DFT results

hybrid DFT (HSE06) gives K2SnSi3O9·H2O [No. 14] a computed band gap of 5.98 eV.